Simulation summary

| Crystal | System | Method | Remark | Lower bound on the transition state's imaginary frequency [cm-1] |
|---|---|---|---|---|
| 2×1-reconstructed silicon (100) surface with each dimer capped by one NH<sub>2</sub> and one H, every NH<sub>2</sub> at the same end along the row | reaction N-H* + SiH2(NEt2)2 → N-SiH2(NEt2)* + HNEt2 (first ligand exchange), periodic cell with a 1.18 nm² cross section | r2SCAN+rVV10 | crowded by its periodic images; so low a frequency is only rough | 83 |
| α-cristobalite SiO2(101) with 4.9 single silanols per nm² | reaction O-SiHMe2* + NH3 → O-SiMe2(NH2)* + H2 (co-reactant's ligand exchange; following O-H* + SiH2Me2 → O-SiHMe2* + H2; the grafted Si is bonded to one O of the surface), 1.63 nm² cell | r2SCAN+rVV10 | - | 344 |